First-principles data

| Crystal | System | Method | Remark | Quadrupole coupling C_Q of ⁷¹Ga [MHz] |
|---|---|---|---|---|
| amorphous In-Ga-Zn-O (In:Ga:Zn = 1:2:1) | Ga atom (bonded to 4 O; 3.79 Å from the defect) at interstitial H (charge -1; as H on metal; nearest metals In at 1.8 Å, In at 2.6 Å, In at 3.2 Å, In at 3.4 Å and Ga at 3.4 Å) | HSE06 on r2SCAN geometries | such values missed their lab check; a learned potential made the glass; usually not the lowest form at this charge; the sign means little, as η is near 1 | -6.4 |